Computed values

At the r2SCAN level, Be₂Co (I4/mmm) shows a spin polarisation of the current, negative for the minority spin of 0.00 %, a lowest plasma frequency of any direction of 5.20 eV, a highest plasma frequency of any direction of 5.94 eV, a resistivity times mean free path of 9.7 10⁻¹⁶ Ω m², a resistivity times mean free path, along the best axis of 8.9 10⁻¹⁶ Ω m² and a resistivity times mean free path, along the worst axis of 10.2 10⁻¹⁶ Ω m².
At the r2SCAN level, MgNaAs (P4/nmm) shows an energy of formation of -0.8 eV/atom.
According to r2SCAN, CaSr₂O₃ (P3̄m1) has a shear modulus of 64 GPa and a Young's modulus of 159 GPa.
According to ensemble Monte Carlo (on r²SCAN's valleys corrected by HSE06, with an input set by hand), ordered Mg₀.₅Hg₀.₅Se (P4̄m2) (bands: hse06, direction: fastest, kelvin: 300, field: 100, length: 50, screening: 0.037) (remark: with an input chosen by hand) has a maximum drift velocity of electrons of 1.61 10⁷ cm/s, a field at which electrons reach 90% of their maximum velocity of 14 kV/cm, a field at the electrons' peak velocity of 18 kV/cm, a fall of the electrons' velocity between the field of its maximum and twice that field of 26 %, a drift velocity of electrons at 100 kV/cm of 0.72 10⁷ cm/s and a mean energy of electrons at 100 kV/cm of 1.180 eV.
At the r2SCAN level, AlMoZr (Amm2) shows a mean ε2 of the transitions between bands from 800 to 2500 nm of 51.8, a mean absorption of a small sphere in water from 700 to 1350 nm of 4.0 μm² per μm³ and a mean absorption of a small sphere in water from 400 to 700 nm of 12.8 μm² per μm³.
At the r²SCAN+rVV10 level, Y₄AsTe₃ (Cmmm) shows a volume of 28 Å³/atom.
At the HSE06 level, Pd₂BiNaF₈ (I422) shows a calculated band gap of 3.2 eV.
According to r2SCAN, Ta₅Sr₂O₉ (P4/mmm) has a density of 9.87 g/cm³, an energy above competing phases of 48 meV/atom, a cohesive energy of 7.09 eV/atom and a states at Fermi level of 0.13 per eV per atom.